First-principles data

According to r2SCAN+rVV10//rev-vdW-DF2, breakdown of CC(O)O already adsorbed on rhodium (100) into CO<sub>2</sub>* and adsorbed C (remark: not checked against measurements) has a reaction energy (each species adsorbed separately) of -1.19 eV.
At the rev-vdW-DF2 level, the reaction N2H4* → NH2NH* + H* on Ir(211) precovered with 12.8 F per nm² (1.09 nm² cell) (remark: not checked against measurements; the layer rearranges into a higher form than its reference, and a lower one may exist) shows a reaction energy (each species adsorbed separately) of 0.98 eV.